First-principles data

crystal  symmetry  system  theory  result
Ba<sub>2</sub>Hf<sub>2</sub>P<sub>3</sub>Cl<sub>3</sub>  P-6m2, hexagonal  -  PET-OMAD-S (machine-learned potential)  energy of formation -1.41 eV per atom
TiSSe  P3m1, trigonal  with the lattice vectors of MoSSe  PBE+D3(BJ)  calculated band gap 0.00 eV